According to vdW-DF-cx, the (100) surface of Sc2Cr2CSi2 (C2/m) (8.5 Å film) (remark: doubtful: it includes the strain energy of another functional's geometry) has a surface energy σ of 2.93 J/m².

According to OFR2, Zr substituting for Sc in ScPtGa (Pnma) (1 in 8) (remark: doubtful: it includes the strain energy of another functional's geometry) has a substitution energy of 0.40 eV.

At the DD-RSH-CAM level, a neutral Hf vacancy defect (site 2 of 2) in hafnium tin oxide HfSnO4 (Pmmm, orthorhombic) (24 atoms per supercell) shows a calculated gap between the highest occupied and lowest unoccupied levels of 2.530 eV, a total spin moment ms of the cell of 4 μB and a largest atomic spin magnetic moment of 0.881 μB.

According to SevenNet-l3i5 (machine-learned potential), a neutral Pt vacancy (site 4 of 4) in Y3Pt8Cu (P1) (36-atom cell, from the pure elements) has a defect formation enthalpy ΔHf of 1.47 eV.

According to DFT-HSE06, the (001) face of CaNiGa4 intermetallic (Pmma, orthorhombic) (13.6 Å thin film) has a near-Fermi-level density of states (DOS, window half-width ≈ 0.2 eV) of 0.238 states/eV per atom.

According to DFT-HSE06, Zr incorporated on the Nb sublattice in cubic BaNbO3 (Zr doping level: 14.3%) has a near-Fermi-level density of states (DOS, window half-width ≈ 0.4 eV) of 0.194 states/eV per atom.

According to SevenNet-l3i5 (machine-learned potential), NbW3Co8 intermetallic (P-4m2, tetragonal) has a volume per atom of 12.3 A^3/atom.

At the PET-OMAD-S (machine-learned potential) level, ZrIrGa2 intermetallic (Cmcm, orthorhombic) shows a modulus of rigidity (Hill average) of 59.52 GPa, an E_Hill of 157.8 GPa, a VRH Poisson's ratio of 0.326, a polycrystalline longitudinal sound velocity of 4.624 km/s, a S-wave velocity of the polycrystalline material of 2.349 km/s and an elastic Debye temperature θD of 309.3 K.